Computed values

hybrid DFT (HSE06) run on interstitial H near the Al₂O₃/Si(001) interface, 0.8 Å into amorphous Al₂O₃ from interface 2 (lower Si(001)/Al₂O₃ interface), bonded to 1 O at charge +1 and to 1 Si at charge -1 (remark: one site in one model; one charge is only metastable; the defect moves or rebonds away from this site; this method missed its lab check; includes rebonding) finished: vertical charge transition level above the Si VBM (charge 0 → +1) = -0.07 eV, E(q = +1, geometry of q = 0) − E(q = +1, relaxed geometry) = 1.37 eV, ΔQ = (Σ mi ΔR_i²)^½ between charge states +1 and 0 = 4.0 amu^½ Å